Computed values

When an O atom (bonded to 1 In, 1 Ga and 1 Zn; to 2 In, 1 Ga and 1 Zn without the defect; 3.01 Å from the defect) at interstitial H (charge +1; as a hydroxyl; nearest metals Ga at 2.4 Å, Zn at 2.5 Å, In at 2.9 Å, Zn at 2.9 Å and Zn at 3.0 Å) in InGaZnO4 (amorphous, low density, 5.24 g/cm³) is calculated with r²SCAN (remark: not checked against measurements; a learned potential made the glass; includes a lasting rearrangement of the glass; without the cell's charged background, about 0.2 eV higher per unit of positive charge; with the core hole its sign may differ), the O 1s XPS binding energy shift (initial-state approximation) referenced to the mean of all O sites in the defect-free film is -0.14 eV and the O 1s binding energy shift without final-state effects, relative to the same atom in the absence of the defect is -0.20 eV.